Simulation summary

r²SCAN gives Cu1 Ge1 Pt14 in Cmmm, #65 an electric field gradient V<sub>zz</sub> at Cu of 3.16 ×10²¹ V/m², an EFG asymmetry parameter η at the Cu site of 0.01, a magnitude of e²qQ/h at the Cu site of 16.8 MHz, a frequency of the uppermost Cu NQR line of 8.39 MHz, an electric field gradient V<sub>zz</sub> at Ge of 5.32 ×10²¹ V/m² and an EFG asymmetry parameter η at the Ge site of 0.80.